Simulation summary

Crystal; System; Functional; Remark; Quadrupole coupling C_Q of ¹⁷O [MHz]
amorphous InGaZnO4 (cooled at 3 K/ps); O atom (bonded to 2 In, 1 Ga and 1 Zn at 1.89 to 2.43 Å), defect-free, quenched sample 5; HSE06 on r2SCAN geometries; "such values missed their lab check; a learned potential made the glass"; 3.23